First-principles data

r2SCAN run on La2Pt3ZnSb4 in P-4m2 finished: calculated energy gap = 0.00 eV
HSE06+D3(BJ) run on TaPt3Se8 in C2/m, at 4 GPa finished: calculated energy gap = 0.00 eV
HSE06 run on Hg4SeSTe2 in I-4, no. 82, in the Cd4SeSTe2 lattice finished: calculated energy gap = 0.00 eV
LDA run on C10H8ClN3 in P-1, no. 2 finished: calculated energy gap = 2.23 eV
HSE06 run on chalcopyrite AgGaSe2 finished: calculated energy gap = 1.46 eV [measured: band gap 1.8 eV (chalcopyrite, 298 K)]
rMS-RPBEl run on Fe3CuSi4 in R3 finished: calculated energy gap = 0.00 eV
B1WC run on BaCa3S4 (barium calcium sulfide) in Cmmm, no. 65, ordered, space group Imma finished: calculated energy gap = 3.16 eV
HSE12 run on intermetallic Cd4Co in Ibam, no. 72 finished: calculated energy gap = 0.00 eV